Relaxed structures from a DFT study of these cases:
- interstitial C in Ni2Al3 (P-3m1)
- off-center C on Al's site in Ni2Al3 (P-3m1)
- off-center C on Ni's site in Ni2Al3 (P-3m1)
- C at a vacancy of Ni near Ni on Al's site in Ni2Al3 (P-3m1)

They can include metastable forms and reference structures, such as a clean host or a free molecule. Learned potentials proposed many of the starting structures, and made any amorphous part.

A periodic cell (Al107CNi72), relaxed in r2SCAN:
180
Lattice="0 0 14.5981 0 13.878 4.866 -12.0187 6.939 -4.866" pbc="T T T"
Al -8.019 4.63 -3.156
Al -10.17 8.185 -3.139
Al -10.001 5.802 -1.72
Ni -8.004 4.626 -0.713
Ni -3.999 4.622 -0.716
Ni -10.004 8.089 -0.696
Ni -6.005 8.088 -0.713
Ni -8.026 11.557 -0.716
Ni -10.02 15.042 -0.713
Al -10.049 10.389 -0.058
Al -5.99 3.463 0.013
Al -8.011 6.938 0.005
Al -3.991 6.925 0.013
Al -6.017 10.404 -0.005
Al -8.02 13.874 -0.005
Al -10.02 17.367 0.013
Ni -3.941 2.312 0.71
Ni -10.023 5.789 0.708
Ni -6.002 5.779 0.712
Ni -8.022 9.255 0.708
Ni -10.018 12.712 0.708
C 0 2.313 1.5
Al -1.849 1.246 1.727
Al 0 4.448 1.727
Al -8.011 4.627 1.71
Al -3.978 4.61 1.708
Al -10.022 8.099 1.724
Al -6.01 8.094 1.71
Al -2.003 8.087 1.71
Al -8.022 11.56 1.706
Al -4.015 11.56 1.708
Al -10.017 15.035 1.71
Al -6.018 15.029 1.708
Al -1.979 5.785 3.146
Al -10.013 5.781 3.154
Al -5.997 5.775 3.151
Al -8.01 9.251 3.154
Al -4 9.253 3.155
Al -10.016 12.724 3.154
Al -6.011 12.721 3.155
Al -8.009 16.196 3.155
Ni 0 2.313 3.283
Ni -3.992 4.618 4.15
Ni -2.044 15.011 4.123
Ni 0 4.639 4.17
Ni -10.007 8.091 4.16
Ni -6.005 8.095 4.153
Ni -1.998 8.103 4.153
Ni -8.012 11.565 4.152
Ni -4.003 11.569 4.158
Ni 0 11.574 4.15
Ni -10.014 15.039 4.153
Ni -6.004 15.036 4.158
Al 0 0.038 4.808
Al -1.97 3.45 4.808
Al -6.002 3.465 4.861
Al -8.006 6.935 4.861
Al -3.998 6.935 4.861
Al 0 6.94 4.871
Al -10.015 10.409 4.868
Al -6.006 10.407 4.869
Al -1.999 10.428 4.88
Al -8.012 13.881 4.869
Al -4.011 13.875 4.902
Al -10.015 17.356 4.861
Ni -3.997 2.316 5.574
Ni -10.012 5.781 5.577
Ni -6.004 5.779 5.576
Ni -2.001 5.773 5.574
Ni -8.01 9.249 5.577
Ni -3.999 9.252 5.577
Ni 0 9.26 5.578
Ni -10.017 12.725 5.577
Ni -6.014 12.719 5.577
Ni -1.971 12.778 5.576
Ni -8.009 16.197 5.577
Ni 0 2.313 5.671
Al -1.997 1.16 6.59
Al -8.003 4.621 6.574
Al -3.997 4.621 6.572
Al 0 4.619 6.59
Al -10.024 8.1 6.573
Al -6 8.09 6.574
Al -2.002 8.096 6.576
Al -8.017 11.562 6.576
Al -3.999 11.569 6.576
Al 0 11.597 6.574
Al -10.016 15.045 6.574
Al -6.002 15.038 6.576
Al 0 2.313 8.046
Al -6.008 5.782 8.021
Al -2.003 5.785 8.02
Al -7.996 9.251 8.015
Al -4.01 9.257 8.021
Al 0 9.267 8.017
Al -10.008 12.737 8.015
Al -6.016 12.718 8.02
Al -2.018 12.741 8.012
Al -8.01 16.186 8.021
Al -3.997 16.169 8.012
Ni -8.016 4.63 9.024
Ni -4.006 4.626 9.018
Ni 0 4.635 9.026
Ni -9.974 8.072 8.989
Ni -6.015 8.097 9.024
Ni -2.005 8.1 9.019
Ni -8.02 11.561 9.016
Ni -4.015 11.565 9.019
Ni 0 11.581 9.016
Ni -10.017 15.029 9.024
Ni -6.014 15.027 9.019
Ni -2.014 15.028 9.036
Ni -8.01 18.5 9.019
Al 0 -0.001 9.734
Al -2.004 3.47 9.734
Al -4.007 6.942 9.735
Al 0 6.947 9.727
Al -10.077 10.373 9.655
Al -6.029 10.402 9.746
Al -2.004 10.417 9.727
Al -8.028 13.864 9.746
Al -4.007 13.877 9.737
Al -10.013 17.345 9.735
Al -8.007 6.936 9.768
Ni 0 2.313 10.44
Ni -10.047 5.839 10.442
Ni -6.005 5.78 10.443
Ni -2.002 5.786 10.443
Ni -8.078 9.251 10.442
Ni -4.01 9.258 10.443
Ni 0 9.258 10.442
Ni -10.049 12.666 10.442
Ni -6.016 12.718 10.444
Ni -1.996 12.728 10.44
Ni -8.009 16.185 10.443
Al -1.995 1.161 11.439
Al -4.002 4.623 11.442
Al 0 4.616 11.439
Al -6.017 8.099 11.443
Al -2.003 8.106 11.44
Al -8.041 11.549 11.44
Al -4.007 11.566 11.442
Al 0 11.576 11.438
Al -10.016 15.026 11.443
Al -6.009 15.033 11.442
Al 0 2.313 12.904
Al -6.003 5.779 12.886
Al -2.01 5.798 12.881
Al -8.022 9.23 12.878
Al -4.009 9.247 12.887
Al 0 9.253 12.887
Al -10.04 12.724 12.878
Al -6.022 12.714 12.883
Al -2.006 12.72 12.886
Al -8.018 16.192 12.887
Al -4.008 16.19 12.886
Al -10.006 19.647 12.881
Ni 0 4.674 13.855
Ni -2.001 8.09 13.89
Ni -4.009 11.561 13.885
Ni 0 11.565 13.884
Ni -6.014 15.034 13.885
Ni -2.011 15.03 13.892
Al 0 0.071 14.521
Al -1.942 3.434 14.521
Al 0 6.945 14.635
Al -2.006 10.406 14.601
Al -4.013 13.874 14.593
Al -6.012 17.346 14.601
Ni -1.97 5.727 15.308
Ni -4.01 9.246 15.309
Ni 0 9.257 15.309
Ni -6.015 12.718 15.308
Ni -2.007 12.72 15.309
Ni -8.02 16.191 15.309
Ni -4.009 16.188 15.309
Al 0 11.57 16.308
Al -2.013 12.708 17.747
Al -4.023 16.19 17.747
Al 0 9.26 17.752

A periodic cell (Al107CNi72), relaxed in r2SCAN:
180
Lattice="0 0 14.5981 0 13.878 4.866 -12.0187 6.939 -4.866" pbc="T T T"
Al -8.004 4.625 -3.157
Al -10.031 8.115 -3.161
Al -12.01 11.542 -3.161
Ni -11.711 9.429 -1.843
Al -9.995 5.784 -1.717
Ni -1.993 1.162 -0.676
Ni -8.002 4.623 -0.712
Ni -3.999 4.625 -0.706
Ni -9.994 8.076 -0.711
Ni -6.007 8.093 -0.712
Ni -8.005 11.569 -0.711
Ni -10.017 15.038 -0.712
Ni -12.016 18.511 -0.706
Al -10.025 10.403 -0.061
Al -5.988 3.461 0.03
Al -8.013 6.938 0.001
Al -6.01 10.407 0.006
Al -8.014 13.878 0.006
Ni -10.051 5.806 0.694
Ni -6.008 5.781 0.71
Ni -8.016 9.254 0.707
Ni -10.016 12.717 0.707
Ni -3.948 2.297 0.783
Al -8.026 4.635 1.706
Al -3.989 4.647 1.709
Al -10.034 8.1 1.692
Al -6.009 8.094 1.71
Al -2 8.103 1.709
Al -8.017 11.562 1.707
Al -3.999 11.572 1.721
Al -10.017 15.036 1.71
Al -6 15.037 1.721
Al -11.992 18.509 1.709
Al -1.824 1.26 1.858
Al -10.026 5.791 3.144
Al -1.992 5.8 3.149
Al -8.017 9.248 3.144
Al -10.021 12.72 3.144
Al -6.008 5.773 3.152
Al -4.001 9.256 3.158
Al -6.003 12.725 3.159
Al -8.006 16.194 3.158
C -1.08 1.69 3.81
Ni -8.025 4.635 4.149
Ni -10.031 8.101 4.133
Ni -6.006 8.093 4.15
Ni -8.01 11.566 4.15
Ni -10.016 15.039 4.15
Ni -3.999 4.603 4.152
Ni -0.006 4.655 4.155
Ni -2.001 8.106 4.154
Ni -3.998 11.577 4.17
Ni -5.995 15.036 4.17
Al -2.027 3.369 4.735
Al -10.017 10.408 4.846
Al -8.017 6.945 4.852
Al -3.998 6.93 4.858
Al -0.001 6.939 4.867
Al -6.008 10.405 4.857
Al -2 10.431 4.896
Al -12.016 13.872 4.852
Al -8.015 13.881 4.857
Al -3.996 13.884 4.908
Al -10.019 17.359 4.858
Ni -0.047 2.286 5.476
Ni -2 5.74 5.56
Ni -10.018 5.787 5.569
Ni -6.009 5.788 5.575
Ni -4.001 9.246 5.576
Ni -8.012 9.252 5.566
Ni -0.001 9.254 5.576
Ni -10.015 12.721 5.566
Ni -6.01 12.721 5.582
Ni -1.988 12.779 5.649
Ni -12.013 16.189 5.575
Ni -8.015 16.199 5.576
Al -8.018 4.634 6.575
Al -4 4.614 6.575
Al -0.006 4.608 6.558
Al -10.013 8.098 6.562
Al -6.002 8.096 6.572
Al -2.002 8.079 6.572
Al -12.016 11.566 6.562
Al -8.014 11.564 6.573
Al -4.039 11.55 6.577
Al -10.011 15.041 6.572
Al -6.038 15.014 6.577
Al -0.036 2.292 7.984
Al -10.011 5.788 8.016
Al -6.008 5.781 8.018
Al -2.001 5.769 8.01
Al -8.006 9.249 8.011
Al -12.012 9.256 8
Al -3.998 9.251 8.022
Al -0.007 9.258 8.018
Al -2.026 12.58 8.026
Al -10.014 12.729 8.011
Al -6.011 12.72 8.031
Al -8.009 16.199 8.022
Al -4.14 16.242 8.026
Ni -8.012 4.628 9.019
Ni -4.006 4.62 9.019
Ni -0.002 4.61 8.999
Ni -10.002 8.096 9.004
Ni -6.004 8.095 9.017
Ni -2.002 8.08 9.015
Ni -12.011 11.577 9.004
Ni -8.01 11.566 9.016
Ni -4.003 11.581 9.028
Ni -0.016 11.583 9.018
Ni -10.014 15.039 9.017
Ni -5.994 15.029 9.028
Al -0.099 13.908 9.601
Al -6.008 3.468 9.733
Al -2.005 3.465 9.725
Al -12.004 6.946 9.715
Al -8.006 6.941 9.734
Al -4.004 6.932 9.726
Al -10 10.417 9.715
Al -6.006 10.409 9.724
Al -12.014 13.882 9.734
Al -8.011 13.881 9.724
Al -10.021 17.353 9.726
Al -2.007 10.373 9.755
Al -3.994 13.885 9.816
Al -6.042 17.362 9.755
Ni -0.003 2.311 10.43
Ni -10.01 5.79 10.443
Ni -6.003 5.779 10.442
Ni -2 5.778 10.435
Ni -4.011 9.242 10.446
Ni -11.99 9.268 10.377
Ni -8.005 9.253 10.436
Ni -10.011 12.728 10.436
Ni -6.017 12.717 10.449
Ni -8.024 16.192 10.446
Ni -2.022 12.676 10.452
Ni -4.055 16.197 10.452
Al -4 4.616 11.447
Al -6.008 8.091 11.442
Al -1.999 8.087 11.441
Al -8.014 11.564 11.443
Al -0.007 11.576 11.441
Al -10.019 15.038 11.442
Al -2.045 15.01 11.382
Al -4.023 11.544 11.455
Al -6.036 15.031 11.455
Al -3.995 2.306 12.917
Al -6.002 5.777 12.887
Al -1.996 5.783 12.882
Al -4.006 9.242 12.892
Al -8.002 9.253 12.881
Al 0 9.254 12.884
Al -10.01 12.73 12.881
Al -6.01 12.721 12.892
Al -2.009 12.73 12.887
Al -8.021 16.196 12.892
Al -4.002 16.181 12.887
Ni -2.001 8.095 13.885
Ni -4.007 11.564 13.893
Ni -0.006 11.568 13.885
Ni -6.011 15.035 13.893
Ni -2.007 15.032 13.88
Al -1.99 3.479 14.581
Al -4.003 6.942 14.598
Al -2.004 10.41 14.599
Al -4.007 13.878 14.598
Al -0.005 13.879 14.591
Al -10.012 17.349 14.598
Ni -1.994 5.784 15.309
Ni -4.005 9.257 15.313
Ni 0 9.259 15.308
Ni -6.008 12.722 15.317
Ni -2.004 12.725 15.319
Ni -8.008 16.19 15.313
Ni -4.004 16.188 15.319
Al -0.006 11.576 16.313
Al -2.005 15.034 16.316
Al -0.002 9.261 17.754
Al -2.003 12.735 17.783
